PBE0-D3(BJ) run on the gas-phase reaction Ti(NH2)3(NMe2) → Ti(NH2)2(NMe2) + NH2 finished: Ti-L bond length in the reactant (L = leaving ligand, bound through N) = 1.906 angstrom, total Wiberg-Mayer bond order to the leaving ligand = 0.99, relaxed force constant of the breaking bond = 305 N/m, atoms-in-molecules (AIM) charge on the leaving ligand in the reactant = -0.57 e, D_e to unrelaxed fragments = 403 kJ mol⁻¹
PBE0-D3(BJ) run on gas-phase reaction Ti(hmds)(OMe)3 → Ti(OMe)3 + hmds, hmds: bis(trimethylsilyl)amido finished: Ti-L bond length in the reactant (L = leaving ligand, bound through N) = 1.912 angstrom, total Wiberg-Mayer bond order to the leaving ligand = 0.91, relaxed force constant of the breaking bond = 272 N/m, atoms-in-molecules (AIM) charge on the leaving ligand in the reactant = -0.53 e, D_e to unrelaxed fragments = 444 kJ mol⁻¹
PBE0-D3(BJ) run on gas-phase reaction Ti(C5Me5)(NH2)3 → Ti(C5Me5)(NH2)2 + NH2 finished: Ti-L bond length in the reactant (L = leaving ligand, bound through N) = 1.910 angstrom, total Wiberg-Mayer bond order to the leaving ligand = 1.03, relaxed force constant of the breaking bond = 294 N/m, atoms-in-molecules (AIM) charge on the leaving ligand in the reactant = -0.55 e, D_e to unrelaxed fragments = 374 kJ mol⁻¹
PBE0-D3(BJ) run on gas-phase reaction TiF4(NMe3) → TiF4 + NMe3 finished: Ti-L bond length in the reactant (L = leaving ligand, bound through N) = 2.322 angstrom, total Wiberg-Mayer bond order to the leaving ligand = 0.27, relaxed force constant of the breaking bond = 78 N/m, atoms-in-molecules (AIM) charge on the leaving ligand in the reactant = 0.13 e, D_e to unrelaxed fragments = 136 kJ mol⁻¹
PBE0-D3(BJ) run on gas-phase reaction Ti(NMe2)4 → Ti(NMe2)3 + NMe2 finished: Ti-L bond length in the reactant (L = leaving ligand, bound through N) = 1.903 angstrom, total Wiberg-Mayer bond order to the leaving ligand = 0.95, relaxed force constant of the breaking bond = 297 N/m, atoms-in-molecules (AIM) charge on the leaving ligand in the reactant = -0.53 e, D_e to unrelaxed fragments = 358 kJ mol⁻¹